Calculated properties

With r2SCAN+rVV10//rev-vdW-DF2, we obtain for the reaction CH3CCHC(CH2)O* → CH2CCHC(CH2)O* + H* on Al-terminated NiAl(100) (remark: the same calculation in rev-vdW-DF2 missed its lab check) an E$_{a}$ from the adsorbed reactant of 0.65 eV.

With r2SCAN+rVV10//rev-vdW-DF2, we obtain for HCOOH* → CHOH* + O* on Mo(110) already carrying 4.5 × 10¹⁴ N(CH$_{3}$)$_{2}$/cm² (1.12 nm² cell) (remark: the same calculation in rev-vdW-DF2 missed its lab check on clean surfaces' barriers; the layer rearranges into a higher form than its reference, and a lower one may exist) an E$_{a}$ from the adsorbed reactant of 0.33 eV, an E$_{a}$,rev (from separately adsorbed products) of 1.95 eV and a ΔE$_{TS}$ relative to the clean surface (gas-phase reference for both) of 0.67 eV.

With rev-vdW-DF2, we obtain for the reaction Cu(P(CH3)3)(Cp)* → Cu(Cp)* + P(CH3)3* on Al-terminated θ-CuAl2(001) precovered with 15.9 Al per nm² (1.83 nm² cell) (remark: this method missed its lab check on clean surfaces' barriers; an adsorbed state may be short-lived) an E$_{a}$ from the adsorbed reactant of 0.45 eV.

Calculations on the reaction Al(N(CH3)2)3* → Al(N(CH3)2)2* + N(CH3)2* on Al/Sc-terminated Al3Sc(111) precovered with 10.3 Sc per nm² (2.03 nm² cell) with RPBE//rev-vdW-DF2 (remark: the surface itself rearranges) yield an E$_{a}$ from the adsorbed reactant of 0.07 eV, an apparent activation energy relative to the gas-phase reactant of -2.39 eV and a ΔE$_{TS}$ relative to the clean surface (gas-phase reference for both) of -2.63 eV.

Calculations on the step CH$_{3}$CH$_{2}$OH* → CH$_{3}$CHOH* + H* on hfac-precovered Ir(111) (1.9 hfac/nm²) (1.61 nm² cell, hfac: hexafluoroacetylacetonate) with optB88-vdW//rev-vdW-DF2 (remark: the same calculation in rev-vdW-DF2 missed its lab check on clean surfaces' barriers; the barrier may be too high, as the path starts above the reactants' lowest state) yield an E$_{a}$ from the adsorbed reactant of 1.10 eV and an E$_{a}$,rev (from separately adsorbed products) of 0.90 eV.

With optB88-vdW//rev-vdW-DF2, we obtain for H transfer to the surface, BH$_{2}$OC(CF$_{3}$)(CHC(CF$_{3}$)(O))* → BHOC(CF$_{3}$)(CHC(CF$_{3}$)(O))* + H*, on Rh(100) (remark: the same calculation in rev-vdW-DF2 missed its lab check; a lower, chelated state may have been missed) an E$_{a}$ from the adsorbed reactant of 0.01 eV.

Calculations on the reaction CHOH* → HCO* + H* on Al/Ru-terminated RuAl(110) with optB88-vdW//rev-vdW-DF2 (remark: the same calculation in rev-vdW-DF2 missed its lab check; further bonds break past the saddle) yield an E$_{a}$ from the adsorbed reactant of 0.72 eV.

With optB88-vdW//rev-vdW-DF2, we obtain for breakdown of CHN(C)CHCHN already adsorbed on Co/Si-terminated CoSi$_{2}$(110) into CHCHN* and CHNC* (remark: the same calculation in rev-vdW-DF2 missed its lab check; the surface itself rearranges; the barrier may be far too high, as the path may not begin at the reactant's lowest pose) an E$_{a}$ from the adsorbed reactant of 0.74 eV.